{"formula": "Sr3HfZr2O9", "sg": "P4/mmm", "xc": "DFT (r2SCAN)", "volume [Å3/atom]": 14.1}
{"formula": "PdPtCo2O4", "sg": "C2/m", "case": "+3% uniaxial strain parallel to [001]", "xc": "PET-OMat-S (machine-learned potential)", "volume [Å3/atom]": 10.7}
{"formula": "HfTiWN3", "sg": "P3m1", "xc": "DFT (PBEsol)", "remark": "doubtful: it includes the strain energy of another functional's geometry", "formation energy per atom [eV atom⁻¹]": -1.50}
{"formula": "ordered PtPdGe0.5Si1.5", "sg": "Pm", "xc": "MACE-MPA-0 (machine-learned potential)", "minimum optical phonon frequency ω_min at the Γ point (imaginary modes negative) [cm^-1]": 51.46}